Calculations on Hf4ZrMn5 (P4/mmm) (spins alternating (110) planes) with r²SCAN yield a net magnetization of 0.00 μB per atom.
With r²SCAN, we obtain for tetragonal MnAl (P4/mmm, #123) (uniaxial strain ε = +3% along [110]) a net magnetization of 1.33 μB per atom.
Calculations on orthorhombic Ni5Cu7 (Cmmm, #65) with r²SCAN yield a net magnetization of 0.19 μB per atom.
Calculations on monoclinic MnPtSi2 (P2_1, #4) (ferromagnetic) with GGA-PBEsol yield a net magnetization of 0.26 μB per atom.
Calculations on monoclinic ordered CrAl0.5In0.5Se3 (Cm, #8) (ferromagnetic) with r2SCAN+rVV10 yield a net magnetization of 0.60 μB per atom.
With HISS, we obtain for cubic VNi7 (Fm-3m, #225) a net magnetization of 1.11 μB per atom.
With GGA-PBEsol, we obtain for tetragonal Mn5Ga2Ge (I-4m2, #119) (remark: not the ground state) a net magnetization of 0.00 μB per atom.
Calculations on H4NiO2F2 (C2/m) with vdW-DF yield a net magnetization of 0.22 μB per atom.